Calculated properties

BaSr2IrO6 (barium strontium iridium oxide) (space group P2_1/c) was studied in DFT-r2SCAN, where its formation energy equals -2.22 eV atom⁻¹. Hf4CoCuAs2 (hafnium cobalt copper arsenide) (space group Pm) was studied in DFT-r2SCAN, where its 5d orbital population per Hf atom (occupied states) equals 3.2, its barycentre of the filled part of the Hf 5d band referenced to the Fermi energy equals -2.38 eV, its 3d orbital population per Co atom (occupied states) equals 7.8, its barycentre of the filled part of the Co 3d band referenced to the Fermi energy equals -2.10 eV, its 3d orbital population per Cu atom (occupied states) equals 9.6 and its barycentre of the filled part of the Cu 3d band referenced to the Fermi energy equals -3.90 eV. Within DFT-r2SCAN, Sc4CSeS2 (space group P2/m) is found to have a formation energy of -1.75 eV atom⁻¹. CaIrGe (calcium iridium germanide) (space group P2_1/c) was studied in DFT-r2SCAN, where its calculated band gap in the presence of spin-orbit coupling equals 0.00 eV. Ti2MoGe2 (titanium molybdenum germanide) (space group P4/mbm) was studied in DFT-r2SCAN, where its interband part of Im ε(ω) at a photon energy of 0.5 eV equals 74, its interband part of Im ε(ω) at a photon energy of 0.75 eV equals 44, its interband part of Im ε(ω) at a photon energy of 1 eV equals 44, its interband part of Im ε(ω) at a photon energy of 1.25 eV equals 31, its interband part of Im ε(ω) at a photon energy of 1.5 eV equals 23 and its interband part of Im ε(ω) at a photon energy of 2 eV equals 19. Within DFT-r2SCAN, Mg6Ag10In intermetallic (space group P-31m) is found to have a 4d orbital population per Ag atom (occupied states) of 9.9, a barycentre of the filled part of the Ag 4d band referenced to the Fermi energy of -5.12 eV, a 5s orbital population per In atom (occupied states) of 1.6, a barycentre of the filled part of the In 5s band referenced to the Fermi energy of -5.54 eV, a 5p orbital population per In atom (occupied states) of 3.2 and a barycentre of the filled part of the In 5p band referenced to the Fermi energy of -2.46 eV. Sn4PTe2Se (space group P2/m) was studied in r2SCAN+rVV10, where its electronic density of states N(E_F) with SO coupling equals 0.33 per eV per atom. LaCrTe3 (lanthanum chromium telluride) (space group Pnma) was studied in DFT-HSE06, where its calculated smallest direct gap equals 0.37 eV. Within DFT-r2SCAN, CuAgAl intermetallic (space group I4mm) is found to have an unscreened plasma frequency of 7.52 eV, a root-mean-square Fermi velocity of 12.5 ×10⁵ m/s, a ρ_0λ product of 11.1 ×10⁻¹⁶ Ω m², a minimum plasma frequency of 5.91 eV, a maximum Drude plasma frequency of 8.21 eV and a resistivity scaling figure of merit ρλ for the best axis of 9.53 ×10⁻¹⁶ Ω m². SrSc2F8 (strontium scandium fluoride) (space group C2/m) was studied in r2SCAN shifted to the HSE06 gap, where its index of refraction at 589 nm for light polarized 34° from the c-axis equals 1.57, its refractive index n at 24° from [100] (λ = 589 nm) equals 1.59 and its n (E ∥ b, λ = 589 nm) equals 1.60. Within DFT-r2SCAN, CsSn4O8 (cesium tin oxide) (space group I4/m) is found to have an average Bader volume of Cs of 30.9 Å3, an average Bader volume of Sn of 11.2 Å3 and an average Bader volume of O of 14.5 Å3. CuMg2Ta2O8 (copper magnesium tantalum oxide) (space group C2/c) was studied in DFT-r2SCAN, where its energy above the convex hull equals 65 meV/atom, its cohesive energy per atom equals 6.23 eV atom⁻¹, its mass density equals 6.94 g/cm^3 and its energy of formation including the spin-orbit interaction equals -2.693 eV atom⁻¹. Within r2SCAN shifted to the HSE06 gap, Ca3UO6 (space group R-3) is found to have a static refractive index n(0) of 1.87, an electronic contribution to the dielectric constant of 3.51, a refractive index at 589 nm of 1.91, a double refraction at long wavelengths of 0.016, an optical anisotropy Δn (589 nm) of 0.018 and an Abbe number of 34. Within DFT-r2SCAN, NdRh3B (neodymium rhodium boride) (space group Pm-3m) is found to have an interband part of Im ε(ω) at a photon energy of 3 eV of 16 and an interband part of Im ε(ω) at a photon energy of 5 eV of 9.9. Hf2Fe2Ir2ZnAl (space group P-4m2) was studied in DFT-r2SCAN, where its average Bader volume of Hf equals 12.4 Å3, its average Bader volume of Fe equals 14.0 Å3, its average Bader volume of Ir equals 24.5 Å3, its average Bader volume of Zn equals 12.5 Å3 and its average Bader volume of Al equals 6.6 Å3. Li2BaPa2O7 (lithium barium protactinium oxide) (space group I4/mmm) was studied in DFT-r2SCAN, where its principal EFG component V_zz at the Li site equals 0.24 ×10²¹ V/m², its EFG asymmetry parameter η at the Li site equals 0.00, its Li NQCC (absolute value) equals 0.228 MHz, its highest NQR transition frequency for Li equals 0.114 MHz, its principal EFG component V_zz at the Ba site equals -1.98 ×10²¹ V/m² and its EFG asymmetry parameter η at the Ba site equals 0.00. Cu(IO3)2 (space group P2_1) was studied in DFT-r2SCAN, where its C11 equals 82.4 GPa, its C12 equals 22.9 GPa, its C13 equals 33.1 GPa, its C22 equals 31.0 GPa, its C23 equals 33.7 GPa and its C33 equals 92.5 GPa. Sr3Fe2MoO9 (space group P-3m1) was studied in r2SCAN+U, where its electron DOS effective mass equals 3.3 m_0, its effective conduction band density of states (300 K) equals 1.5e+20 per cm³, its energy difference from the first conduction band to the next with the same spin equals 0.05 eV, its valence-band hole effective mass equals 1.1 m_0, its hole density-of-states effective mass equals 3.4 m_0 and its valence-band effective DOS at 300 K equals 1.6e+20 per cm³. YTa6Sn6 intermetallic (space group P6/mmm) was studied in DFT-r2SCAN, where its 4d-projected local density of states at the Fermi level per eV per yttrium atom equals 0.10, its 5d-projected local density of states at the Fermi level per eV per tantalum atom equals 0.26, its 5s-projected local density of states at the Fermi level per eV per tin atom equals 0.007 and its 5p-projected local density of states at the Fermi level per eV per tin atom equals 0.054. CaAg2Sn2 intermetallic (space group C2/m) was studied in DFT-r2SCAN, where its L* (CIELAB colour) equals 72, its CIELAB a* equals -1, its CIE b* equals -4 and its metric chroma C*_ab equals 4. Cs2CeTe3O12 (space group R-3m) was studied in DFT-r2SCAN, where its average net Bader charge per Cs atom equals 0.91 e, its average net Bader charge per Ce atom equals 2.46 e, its average net Bader charge per Te atom equals 3.50 e and its average net Bader charge per O atom equals -1.23 e. BaZrF6 (space group P21/c) was studied in DFT-r2SCAN, where its electron DOS effective mass equals 6.6 m_0, its effective conduction band density of states (300 K) equals 4.2e+20 per cm³, its spacing of the two lowest CBs equals 0.00 eV, its valence-band hole effective mass equals 11 m_0, its hole density-of-states effective mass equals 11 m_0 and its valence-band effective DOS at 300 K equals 8.6e+20 per cm³. Cd(XeF2)(BF4)2 (space group P2_1/c) was studied in r2SCAN+rVV10, where its ratio of bulk to shear moduli (K/G) equals 2.00, its speed of longitudinal sound waves equals 3.29 km s⁻¹, its S-wave velocity V_S equals 1.80 km s⁻¹, its average sound velocity equals 2.01 km s⁻¹, its Debye temperature θ_D equals 251 K and its minimum lattice thermal conductivity equals 0.67 W/mK. Within DFT-r2SCAN, CaYAu4 intermetallic (space group Amm2) is found to have an unscreened plasma frequency of 4.49 eV, a root-mean-square Fermi velocity of 5.74 ×10⁵ m/s, a ρ_0λ product of 15.5 ×10⁻¹⁶ Ω m², a minimum plasma frequency of 4.06 eV, a maximum Drude plasma frequency of 4.89 eV and a resistivity scaling figure of merit ρλ for the best axis of 11.6 ×10⁻¹⁶ Ω m². Ti4AgAu intermetallic (space group P4/mmm) was studied in DFT-r2SCAN, where its shortest Ti–Ti distance equals 2.80 Å, its minimum Ti–Au interatomic distance equals 2.85 Å and its minimum Ti–Ag interatomic distance equals 2.90 Å. LaHfZrN3 (space group P21/m) was studied in DFT-r2SCAN, where its electronic density of states at the Fermi level N(E_F) equals 0.33 per eV per atom. Cs2CuScBr6 (cesium copper scandium bromide) (space group Fm-3m) was studied in r2SCAN+rVV10 shifted to the HSE06 gap, where its static refractive index n(0) equals 1.95, its electronic contribution to the dielectric constant equals 3.80, its refractive index at 589 nm equals 2.01, its Abbe number equals 19, its photon energy hν at the 1 per micron onset of direct absorption equals 3.62 eV and its calculated absorption threshold measured from the band-gap energy equals 0.13 eV. Within DFT-r2SCAN, Co2ZrIn (space group P63/mmc) is found to have a net spin moment of 0.00 μB per atom. Within DFT-r2SCAN, MgGa3 intermetallic (space group Pm-3m) is found to have a reflectivity for light of wavelength 450 nm of 85 %, a reflectivity for light of wavelength 550 nm of 89 %, a reflectivity for light of wavelength 633 nm of 90 % and a reflectivity for light of wavelength 650 nm of 90 %. HgReO4 (space group P21/c) was studied in r2SCAN+rVV10, where its formation energy equals -1.43 eV atom⁻¹. Within DFT-r2SCAN, La4Ge5Si2 (space group P2/m) is found to have a shear modulus of 44.2 GPa, a Young's modulus E of 110 GPa, a Poisson's ratio of 0.25, a mass density of 6.17 g/cm^3, an incompressibility K of 72.1 GPa and a universal anisotropic index of 0.49. Ca2FeO4 (calcium iron oxide) (space group Pbam) was studied in r2SCAN+U, where its degree of spin polarization of the current equals 100 %.